Computed values

Within PET-MAD-S 1.6 (machine-learned potential), MgCdSc₈Zr₂ (#139) is found to have a cell volume per atom of 24.0 Å³ per atom.
RbNbO₃ (#99) was studied in HSE06 hybrid DFT, where its theoretical bandgap equals 3.06 eV.
Within optB86b-vdW, BaLa₂ZrO₆ (#146) is found to have an enthalpy of formation of -3.51 eV/atom.
Ir₁₀CoNi (#139) was studied in PBEsol+SOC (remark: doubtful: it includes the strain energy of another functional's geometry), where its excess enthalpy over a mechanical mixture of P4/mmm Ir₅Ni and P4/mmm Ir₅Co equals 6.178 meV per atom.